Calculated properties

At the RPBE//rev-vdW-DF2 level, Si2Cl6* → SiCl2SiCl3* + Cl* over Ni/Si-terminated NiSi(111) carrying 1.9 dmap/nm² (1.54 nm² cell, dmap: 1-dimethylamino-2-propoxide) (remark: the layer has a lower arrangement that the search missed; the saddle is mainly another motion than the bond's breaking) shows an ETS − E(gas-phase reactant) of 1.78 eV.
According to r2SCAN, N on O's site next to interstitial H in β-Ga2O3 [C2/m] (on the O site with 3 Ga neighbours at a mean 1.87 Å, net spin 0 μB at charge +2 and 1 μB at charge +1, in a metastable form at charge +1) (remark: one charge is never the lowest (negative U); the pair isn't bound at some charges) has a mass-weighted lattice relaxation ΔQ between the +2 and +1 charge states of 4.01 amu^½ Å and a ΔR_max between charge states +2 and +1 of 0.56 Å.
At the r2SCAN on r2SCAN+rVV10 geometries level, a surface O atom (bonded to 3 Ti; accepting an H bond from N; 0.1 Å below the adsorbate-free surface's top heavy atom) beside reacted HfCp(NMe2)3 (turned into C11H24HfN3 (with H from the slab, with no bond to the surface)) on TiN(111), with a full layer of O in the places of the next N, and H on one O in three (coverage 0.62 per nm²) (remark: an idealized termination; other products may be lower) shows a net Bader charge of the oxygen atom in the ground state of -1.24 e.
At the transition-state theory on r2SCAN+rVV10 with PBEsol's prefactor level, the Ta monomer at an A step (square microfacet) on Pt(111) (remark: this method missed its lab check on barriers; the adatom is metastable, as it's lower once it enters or rearranges the surface; the program warned about an electronic state; the slab's magnetism may be an artefact) shows a step-edge diffusion hop rate per path along the lower side of the step at 25 °C of 2.5e-05 s⁻¹, a step-edge diffusion hop rate per path along the lower side of the step at 100 °C of 0.070 s⁻¹, a step-edge diffusion hop rate per path along the lower side of the step at 250 °C of 590 s⁻¹ and a step-edge diffusion hop rate per path along the lower side of the step at 400 °C of 88000 s⁻¹.
According to r2SCAN ΔSCF on r2SCAN+rVV10 geometries, a Cl atom (in Cl3Ti; bonded to Ti; one of 3 alike) of the adsorbed product of the step O-H* + TiCl4 → O-TiCl3* + HCl on amorphous Al2O3 surface with OH at an areal density of 7.2 nm⁻² (coverage = 0.90/nm2) (remark: its lab check passed, but had no case like this; one small patch, and a learned potential made the glass; the surface is metastable, as it has a lower form; the product may have lower forms) has an EB(Cl 2p3/2) (adsorbate-free surface E_vac = 0, calibrated to one experimental line) of 204.18 eV.
According to PBEsol, ZrN [Fm-3m] (under a constant hydrostatic pressure of 4 GPa, in tension along [111], other stresses relaxed, stress and strain counted from the hydrostatic state) has a true stress at 1% tensile strain of 3.29 GPa, a true stress at 2.5% tensile strain of 8.26 GPa, a true stress at 5% tensile strain of 16.5 GPa, a true stress at 7.5% tensile strain of 24.8 GPa, a true stress at 10% tensile strain of 33.0 GPa and a true stress at 12.5% tensile strain of 41.1 GPa.
According to LAK on r2SCAN geometries, an In atom (bonded to 6 O at 2.12 to 2.28 Å) in amorphous In-Zn oxide (In:Zn = 5:1) (defect-free, quenched sample 5) (remark: such values missed their lab check, which had only other elements; a learned potential made the glass) has a QCC C_Q for In-115 of 169 MHz.
At the B3LYP-D4/C-PCM level, the aqueous cleavage of the Si-O bond of SiF-O at a bridgehead of the cage Si(OSiH2O)3SiH (a cluster model of SiO2) by HF (3 additional explicit water molecules, 1 M etchant, associative mechanism) (remark: this method missed its lab check) shows a rise in G at 25 °C evaluated between the same two points as the ωB97M-V barrier of 58.9 kJ/mol.